Compound	System	Functional	Remark	C_Q (e²qQ/h) of ¹⁷O [MHz]
a-In–Ga–Zn–O with cation ratio In:Ga:Zn = 2:1:3	O atom (bonded to 1 In and 3 Zn; 3.86 Å from the defect) at interstitial H (charge -1; as a hydroxyl; nearest metals Zn at 2.6 Å, Zn at 2.6 Å, In at 2.6 Å, In at 2.8 Å and In at 2.8 Å)	HSE06 on r2SCAN geometries	such values missed their lab check; a learned potential made the glass; it may ionize in a larger cell; metals trap two of the electrons, and in HSE06 such forms are almost never as stable as charge +1; includes a lasting rearrangement of the glass	2.69
amorphous In-Ga-Zn oxide (In:Ga:Zn = 3:1:2)	O atom (bonded to 1 In, 1 Ga and 1 Zn; to 1 In, 1 Ga and 2 Zn without the defect; 4.00 Å from the defect) at interstitial H (charge -1; as a hydroxyl; nearest metals Ga at 2.3 Å, Zn at 2.5 Å, In at 2.6 Å, In at 2.8 Å and Zn at 2.8 Å)	LAK on r2SCAN geometries	such values missed their lab check; a learned potential made the glass; it may ionize in a larger cell; metals trap two of the electrons, and in HSE06 such forms are almost never as stable as charge +1	4.54